Computed values

Si(100)-2×1 fully terminated by H–Si–Si–H dimers, reaction Si-H* + SiH3(NSi2H6) → Si-NSi2H6* + SiH4 (ligand's swap with surface hydrogen), simulation box cross-sectional area: 1.18 nm2 by r2SCAN+rVV10 (remark: the saddle covers only part of the step) → zero-point correction to the activation barrier (from the adsorbed state) 0.01 eV, zero-point correction to the transition-state energy (relative to the separated reactants) 0.04 eV
(101) surface of α-cristobalite SiO₂ with a surface NH₂ density of 4.9 nm⁻², reaction N-H* + AlCl3 → N-AlCl2* + HCl (first ligand exchange), slab model with a 1.63 nm² lateral cell by r2SCAN+rVV10 (remark: the surface is metastable, as it has a lower form) → zero-point correction to the activation barrier (from the adsorbed state) -0.04 eV, zero-point correction to the transition-state energy (relative to the separated reactants) 0.04 eV, zero-point correction to the adsorption energy before reaction 0.08 eV, zero-point correction to the reaction energy (from the separated reactants to the separated products) -0.07 eV